Calculated properties

With GGA-PBEsol, we obtain for Re substituting for Si in beta-cristobalite silicon(IV) oxide (space group No. 122) (1 in 16) (remark: doubtful: two programs disagree under PBEsol) a largest local magnetic moment (spin contribution) of 0.506 μ_B.